First-principles data

At the r2SCAN+rVV10 level, the neutral point defect Mo(i) in ordered W0.25Mo0.75Se2 in Imm2 (24-atom supercell, elemental reference states) (remark: doubtful: the cells may differ in a second way, such as a distortion that only some of them made, so their differences needn't come from the stated change) shows an E_f of 3.26 eV.

According to DFT-LDA, the neutral point defect Sn(Si) (site 5 of 5) in SnSi5C2Ge4 in P1 (24-atom supercell, elemental reference states) (remark: doubtful: it includes the strain energy of another functional's geometry) has an E_f of 0.50 eV.

At the GGA-PBEsol level, the neutral point defect V(In) in Mg3La3AuIn2 in P31m (27-atom supercell, elemental reference states) shows an E_f of 1.91 eV.

According to TM, the neutral point defect V(Mg) (site 1 of 5) in Mg14InSn in P4/mmm (32-atom supercell, elemental reference states) (remark: doubtful: it includes the strain energy of another functional's geometry) has an E_f of 0.94 eV.

At the r2SCAN+D3(BJ)-ATM level, a neutral Ga vacancy (site 3 of 6) in InGa6P5As2 in R3m (42-atom cell, from the pure elements) (remark: doubtful) shows an E_f of 2.25 eV.

According to rev-vdW-DF2, the neutral point defect V(Ge) (next to 2 Ge, 2 Pd and 4 Pt) in Pt7PdGe3Si5 in Pm (32-atom supercell, elemental reference states) (remark: doubtful: it includes the strain energy of another functional's geometry) has an E_f of 0.59 eV.

At the GAM level, the neutral point defect Kr(i) in Ba3Ga2 in P4/mbm (barium-rich, 30 atoms/cell) (remark: doubtful: it includes the strain energy of another functional's geometry) shows an E_f of 1.65 eV.

At the PBEsol+D3(BJ) level, the neutral point defect V(S) in ordered Mg0.5Cd0.5S in P-4m2 (32-atom supercell, elemental reference states) (remark: doubtful: it includes the strain energy of another functional's geometry) shows an E_f of 3.71 eV.

At the GGA-PBEsol level, the neutral point defect O(i) in SrMgInAl2 in Imm2 (25-atom supercell, elemental reference states) shows an E_f of -3.88 eV.

At the BLYP level, a neutral Al-on-Zr antisite in Sc2ZrAl6 in P6/mmm (54-atom cell, from the pure elements) (remark: doubtful: it includes the strain energy of another functional's geometry) shows an E_f of 1.27 eV.

According to PET-MAD-S 1.6 (machine-learned potential), the neutral point defect V(Ir) in La4IrPdTe2 in P2/m (32-atom supercell, elemental reference states) has an E_f of 2.15 eV.

According to HSE, a neutral Te vacancy in Cd3STe2 in Imm2 (30-atom cell, from the pure elements) (remark: doubtful: it includes the strain energy of another functional's geometry) has an E_f of 2.68 eV.

According to optB88-vdW, the neutral point defect Hg(Te) (next to 3 Cd and 1 Hg) in Cd5HgS4Te2 in P1 (24-atom supercell, elemental reference states) (remark: doubtful: it includes the strain energy of another functional's geometry) has an E_f of 1.53 eV.

At the PET-MAD-S 1.6 (machine-learned potential) level, the neutral point defect Te(Se) (site 4 of 9) in HfPt4Se9Te in P3m1 (45-atom supercell, elemental reference states) (remark: doubtful: it includes the strain energy of another functional's geometry) shows an E_f of 0.19 eV.

At the r2SCAN+D3(BJ)-ATM level, a neutral Ti-on-Ge antisite in TiPdGe in F-43m (24-atom cell, from the pure elements) shows an E_f of 3.03 eV.

According to HSE, the neutral point defect V(Ge) in CaZnGe in P6_3/mmc (24-atom supercell, elemental reference states) (remark: doubtful: it includes the strain energy of another functional's geometry) has an E_f of 2.45 eV.

At the GGA-PBEsol level, a neutral Pt-on-Ge antisite in NbPtGe in P-6m2 (36-atom cell, from the pure elements) shows an E_f of -0.73 eV.

According to r2SCAN+D4, the neutral point defect O(i) in SrPO3F in P2_1/c (24-atom supercell, elemental reference states) has an E_f of 2.21 eV.

At the GGA-PBEsol level, the neutral point defect O(i) in Ta2NbN3 in P6_3/mmc (48-atom supercell, elemental reference states) shows an E_f of 2.33 eV.

At the r²SCAN level, the neutral point defect V(C) (site 1 of 3) in TiTa3Nb2C3 in P3m1 (36-atom supercell, elemental reference states) shows an E_f of 3.32 eV.

According to PET-MAD-S 1.6 (machine-learned potential), the neutral point defect V(Mg) in MgLaSi2 in I4_1/amd (32-atom supercell, elemental reference states) has an E_f of 1.09 eV.

At the BLYP level, the neutral point defect C(i) in Fe4NiGa2 in R-3m (28-atom supercell, elemental reference states) (remark: doubtful: it includes the strain energy of another functional's geometry) shows an E_f of 1.73 eV.

According to GGA-PBEsol, the neutral point defect O(i) in Pd5Te in Cmmm (palladium-rich, 36 atoms/cell) has an E_f of 0.89 eV.

At the DFT-LDA level, the neutral point defect Hf(Zr) in Hf6Zr2Mn in P-62m (27-atom supercell, elemental reference states) (remark: doubtful: it includes the strain energy of another functional's geometry) shows an E_f of 0.02 eV.

According to HSE, the neutral point defect N(i) in Nb3W3Mo2 in Immm (32-atom supercell, elemental reference states) (remark: doubtful: it includes the strain energy of another functional's geometry) has an E_f of -0.69 eV.

At the r2SCAN+SOC level, a neutral Al-on-Zr antisite (next to 8 In and 4 Zr) in Zr3In2Al in P4/mmm (24-atom cell, from the pure elements) shows an E_f of 0.70 eV.

According to DFT-LDA, the neutral point defect V(O) (next to 1 Zn) in CdZn3SnO6 in R3m (33-atom supercell, elemental reference states) (remark: doubtful: it includes the strain energy of another functional's geometry) has an E_f of 3.31 eV.

According to r²SCAN, the neutral point defect V(Ga) (next to 3 P and 1 Sb) in In2Ga3PSb4 in Cm (30-atom supercell, elemental reference states) (remark: doubtful) has an E_f of 2.57 eV.

At the BEEF-vdW level, the neutral point defect V(Al) (site 4 of 8) in Al8PAs5Sb2 in Cm (32-atom supercell, elemental reference states) (remark: doubtful: it includes the strain energy of another functional's geometry) shows an E_f of 2.64 eV.

According to HSE, the neutral point defect V(Sr) in SrY3Zn4 in P4/mmm (32-atom supercell, elemental reference states) (remark: doubtful: it includes the strain energy of another functional's geometry) has an E_f of 1.70 eV.

According to GGA-PBEsol, a neutral Sr vacancy in Sr2Pd3Ge in R-3m (24-atom cell, from the pure elements) has an E_f of 1.08 eV.

According to r2SCAN+D3(BJ), the neutral point defect V(S) (site 5 of 6) in Hg2Zn5S6Te in R3m (42-atom supercell, elemental reference states) (remark: doubtful: it includes the strain energy of another functional's geometry) has an E_f of 4.38 eV.